hexagonal lithium phosphide | PET-OMat-S (machine-learned potential) | shear modulus (Hill average) 35.05 GPa | Young's modulus (Hill average) 81.33 GPa | elastic constant C11 99.23 GPa | elastic constant C12 21.82 GPa | elastic constant C13 1.52 GPa | elastic constant C33 111.2 GPa
orthorhombic Cl2Li5PS4 [Amm2, #38], [010] axis strained uniaxially by -0.75% | PBE | hole mass (harmonic mean over directions) 1.428 m_e | energy relative to the unstrained cell 0.138 meV/atom | uniaxial stress, positive in tension -0.305 GPa
In3BP4 [P-43m] | PBE | Poisson's ratio (Hill average) 0.274 | Vickers hardness (empirical estimate) 5.972 GPa | longitudinal speed of sound in a polycrystal 5.297 km/s | transverse speed of sound in a polycrystal 2.958 km/s | elastic Debye temperature 349.9 K
hexagonal SiO2 (silica) [P6222, #180], -4.5% [1-100] uniaxial strain, lateral dimensions fixed | PBEsol | mean distance to the nearest neighbour 1.601 Å | shortest distance from O to its first shell of neighbours 1.600 Å | longest distance from O to its first shell of neighbours 1.605 Å
tetragonal Nb2O6PbSn [P4/mmm, #123], (100) plane strained biaxially by +1.6% | MACE-MPA-0 (machine-learned potential) | energy relative to the unstrained cell 6.013 meV/atom | mean in-plane stress, positive in tension 4.303 GPa
rutile GeO2 [P42/mnm] | r2SCAN (remark: doubtful: it includes the strain energy of another functional's geometry) | energy relative to the P41212 structure -99.89 meV/atom
tetragonal CNNbTi [P4/mmm, #123] | PET-MAD-S 1.6 (machine-learned potential) | elastic constant C44 126.3 GPa
HfSe2 (hafnium diselenide), freestanding sheet | PBEsol | ionization energy 5.47 eV
hexagonal Mo2ReS8W [P-6m2, #187], +2.4% equibiaxial strain in (0001), other strain components zero | PBE+D3(BJ) | density of states within about 0.4 eV of the Fermi level 0.272 states/eV per atom | energy relative to the unstrained cell 12.40 meV/atom | mean in-plane stress, positive in tension 4.594 GPa
tetragonal CoMnNi6 [P4/mmm, #123] | MEAM (force field) | volume 11.1 Å³/atom
wüstite (iron(II) oxide), +2% equibiaxial strain in (001), other strain components zero | LDA (remark: doubtful) | density of states within about 0.2 eV of the Fermi level 0.906 states/eV per atom | spin polarisation near the Fermi level -52.81 % | energy relative to the unstrained cell 7.054 meV/atom
wurtzite SnC [P63mc] | LDA | energy of formation 0.81 eV/atom
rhombohedral ordered CdS0.2Te0.8 [R3m, #160] | PBEsol | energy of formation -0.35 eV/atom
Sn3GeO4 [Cm] | PBE (remark: doubtful: it includes the strain energy of another functional's geometry) | energy of formation -1.09 eV/atom
cubic O6SnSr2Ta [Fm-3m, #225] | MACE-MPA-0 (machine-learned potential) | longitudinal speed of sound in a polycrystal 5.364 km/s | transverse speed of sound in a polycrystal 3.066 km/s | elastic Debye temperature 423.8 K
orthorhombic ordered PdGe0.5Si0.5 [Pmn21, #31], (001) plane strained biaxially by -0.75% | r2SCAN | volume 15.4 Å³/atom
SeSnTe, freestanding sheet, under an in-plane biaxial strain of +3.6% | LDA (remark: doubtful) | work function 5.54 eV
trigonal CrMoN3W [P3m1, #156] | LDA (VWN) | density of states within about 0.2 eV of the Fermi level 0.691 states/eV per atom
1T-SSeSn | PBE+D3(BJ) | lattice constant a 3.754 Å | lattice constant c 5.909 Å | density 5.291 g/cm³ | mean distance to the nearest neighbour 2.643 Å | shortest distance from Se to its first shell of neighbours 2.700 Å | longest distance from Se to its first shell of neighbours 2.700 Å
monoclinic LuO8Ta2Y [P2, #3] | PBE | mean electron mass 2.64 m_e
In2SSe2 [P-3m1], -1% biaxial strain in the (0001) plane | r²SCAN+D3(BJ) | lattice constant a 3.866 Å | lattice constant c 9.470 Å | density 5.686 g/cm³ | mean distance to the nearest neighbour 2.663 Å | shortest distance from In to its first shell of neighbours 2.617 Å | longest distance from In to its first shell of neighbours 2.845 Å
rhombohedral ordered Cd0.4Zn0.6S0.8Se0.2 [R3m, #160] | PET-OMAD-S (machine-learned potential) | volume 22.0 Å³/atom
hexagonal MnSe2TaTe2 [P-6m2, #187] | rVV10 (remark: not the ground state) | volume 24.4 Å³/atom
InGaN2 [R3m], +1% uniaxial strain along [0001] | GFN1-xTB (tight binding) | energy relative to the unstrained cell 0.571 meV/atom | uniaxial stress, positive in tension 1.223 GPa